Q: What does vdW-DF2 give for Bi replacing Te (site 4 of 4) in Ge7S2SeTe4 (Cm) (sublattice concentration 1/12) (remark: doubtful: it includes the strain energy of another functional's geometry)?
A: The ΔE_sub is 1.83 eV.

Task: estimate the DFT-r2SCAN result for a neutral Fe vacancy (next to 8 Fe) in Fe6Co (R-3m) (28-atom cell, Co-rich) (remark: doubtful: it includes the strain energy of another functional's geometry).
Answer: defect formation enthalpy ΔHf 1.54 eV

Q: What does DFT-r2SCAN give for Cu2Al (I4_1/amd)?
A: The electronic DOS in a window of about ±0.4 eV centered on the Fermi energy is 0.233 states/eV per atom.

Q: What does DFT-r2SCAN give for the (001) surface plane of WCr (Imma) (slab thickness = 17.0 Å)?
A: The γ_surf is 3.38 J/m2.

Q: What does DFT-r2SCAN give for the neutral Zn vacancy (site 5 of 5) in CdZn7Se2Te6 (Pmm2) (32-atom supercell)?
A: The calculated largest spacing between adjacent energy levels near the Fermi level is 1.531 eV and the calculated E_LUMO − E_HOMO is 0.000 eV.

Q: What does DFT-r2SCAN give for Ca2AgIn (Fm-3m)?
A: The unit-cell parameter a is 7.539 Å.

Task: estimate the DFT-r2SCAN result for a neutral In-on-Te antisite (site 2 of 3) in Ba2InTe4 (P2_1/m) (28-atom supercell).
Answer: average outward breathing displacement of the defect's nearest neighbours -0.712 Å and greatest distance moved by any host atom 0.789 Å

Task: estimate the r2SCAN+rVV10 result for a neutral Mo-on-Te antisite in TaMoS3Te (Imm2) (24-atom cell, from the pure elements) (remark: doubtful: the cell, or its vacuum, may be too small for this result).
Answer: defect formation enthalpy ΔHf 2.53 eV

Task: estimate the r2SCAN+SOC result for the (110) surface plane of PdAuSn (I4mm) (slab thickness = 12.5 Å) (remark: doubtful: it includes the strain energy of another functional's geometry).
Answer: γ_surf 0.54 J/m2

Task: estimate the rVV10 result for zirconium(IV) telluride (R-3m).
Answer: mean atomic volume 32.4 Å3/atom

Task: estimate the DFT-r2SCAN result for the (11-20) surface plane of BaSrCu2Si2 (P-3m1) (slab thickness = 4.1 Å).
Answer: γ_surf 0.88 J/m2

Q: What does r2SCAN+rVV10 give for the (010) surface plane of ZrCoGe (Pnma) (slab thickness = 5.8 Å)?
A: The electronic DOS in a window of about ±0.2 eV centered on the Fermi energy is 0.649 states/eV per atom.

Task: estimate the DFT-PBEsol result for the neutral Si vacancy in LaAl2Si2 (P-3m1) (relative to the pure elements, supercell of 45 atoms) (remark: doubtful).
Answer: defect formation enthalpy ΔHf 2.01 eV

Task: estimate the DFT-r2SCAN result for ZrAuAl2 (P4/mmm).
Answer: unit-cell parameter a 4.180 Å and lattice constant c 3.979 Å

Q: What does MS-B86bl give for the (001) surface plane of In3Se2S2 (C2/m) (slab thickness = 19.9 Å)?
A: The electron work function is 4.46 eV.

Q: What does rev-vdW-DF2 give for MgYSc2Zn4 (R-3m) (remark: doubtful: it includes the strain energy of another functional's geometry)?
A: The ΔEf is -0.33 eV per atom.